Calculated properties

At the r2SCAN+rVV10 level, a free-standing TiO₂(101) thin film (rutile, P42/mnm, 6 cation layers) (2 adsorbed HCl per face in a 2×1 cell (50 Å²)) (remark: not checked against measurements) shows a mean bond length of Cl bound to 1 cation (at the surface) of 2.30 Å, a mean Bader charge of Cl bound to 1 cation (at the surface) of -0.60 e, a mean bond length of O bound to 2 cations (at the surface) of 1.80 Å, a mean Bader charge of O bound to 2 cations (at the surface) of -1.03 e, a mean bond length of O bound to 3 cations (at the surface) of 1.98 Å and a mean Bader charge of O bound to 3 cations (at the surface) of -1.19 e. At the r2SCAN+rVV10 level, an isolated AlN(0001) slab of 6 cation planes built from the P6_3mc wurtzite phase (2×2 slab model with a 33 Å² cross section, Cl⁻/H⁺ added to the positive/negative side, 3 per side) (remark: not checked against measurements) shows a mean bond length of Cl bound to 1 cation (at the polarization's positive face) of 2.19 Å, a mean Bader charge of Cl bound to 1 cation (at the polarization's positive face) of -0.81 e, a mean bond length of Cl bound to 2 cations (at the polarization's positive face) of 2.37 Å, a mean Bader charge of Cl bound to 2 cations (at the polarization's positive face) of -0.82 e, a mean bond length of N bound to 4 cations (at the polarization's positive face) of 1.90 Å and a mean Bader charge of N bound to 4 cations (at the polarization's positive face) of -2.40 e.